Computed values

MACE-MPA-0 (machine-learned potential) predicts that cubic perovskite lead titanate (Pmmm prior to relaxation) has a shear modulus (VRH average) of 89.14 GPa, an E_Hill of 228.8 GPa, a total-energy difference E − E_P4mm of 47.41 meV per atom, a Poisson's ratio (Voigt–Reuss–Hill average) of 0.283, a longitudinal wave velocity of the polycrystalline aggregate of 6.067 km/s and a transverse elastic wave velocity in the polycrystal of 3.335 km/s. In experiments on PbTiO3 (P4mm), the Young's modulus is 81 GPa (298 K). In experiments on PbTiO3 (tetragonal perovskite, P4mm), the Poisson's ratio is 0.2.
EAM (force field) predicts that the Fe-Pt-Pd-Ni compound Fe₂PtPdNi₄ in Amm2, #38 has a shear modulus (VRH average) of 52.06 GPa, an E_Hill of 141.6 GPa, a Poisson's ratio (Voigt–Reuss–Hill average) of 0.360, a longitudinal wave velocity of the polycrystalline aggregate of 4.589 km/s, a transverse elastic wave velocity in the polycrystal of 2.147 km/s and a Debye temperature from elastic wave velocities of 315.1 K.
MACE-MPA-0 (machine-learned potential) predicts that Ga8P3NAs4 in R3m has a shear modulus (VRH average) of 36.68 GPa, an E_Hill of 94.36 GPa, an elastic tensor component C11 of 129.5 GPa, an elastic tensor component C12 of 48.49 GPa, an elastic tensor component C13 of 41.83 GPa and an elastic tensor component C33 of 138.9 GPa.
PET-OMat-S (machine-learned potential) predicts that WTaCN in P6̄, #174 has a shear modulus (VRH average) of 147.9 GPa, an E_Hill of 382.7 GPa, an elastic tensor component C11 of 477.2 GPa, an elastic tensor component C12 of 253.9 GPa, an elastic tensor component C13 of 168.3 GPa and an elastic tensor component C33 of 657.3 GPa.